Crystal  Symmetry  Case  Method  Remark  Isotropic ⁹¹Zr HFCC [MHz]
monoclinic zirconia  -  nearest-neighbor Cl_{O}–Hf_{Zr} pair, charge 0, spin 1/2, on the O site with 3 Zr at a mean 2.09 Å, about C1 symmetry, nucleus: Zr with 7 O at 2.06 to 2.29 Å, 3.12 Å from the atom with the most spin  PBEsol on HSE06 geometries  hardly checked against measurements for such a metal; much of the isotropic part may be the PAW potential's error; the isotropic part is numerically unsure by about 3 MHz; the orbital term is left out, and may be large; the isotropic part lacks core polarization  21.8
HZO (HfZrO₄)  Pc, No. 7  W_{Hf} defect, polar orthorhombic phase, Hf and Zr in alternate (001) planes, charge -1, spin 3/2, about C1 symmetry, nucleus: Zr with 7 O at 2.05 to 2.24 Å, 3.41 Å from the atom with the most spin  PBEsol on HSE06 geometries  hardly checked against measurements for such a metal; the isotropic part is numerically unsure by about 3 MHz; the isotropic part lacks core polarization  -6.20